Simulation summary

With LDA, we obtain for the cesium potassium silver oxide CsKAg2O4 [C2, no. 5] (remark: doubtful: it includes the strain energy of another functional's geometry) an E_mix (ref. CsAgO2 and KAgO2, both C2/c) of 21.95 meV atom⁻¹.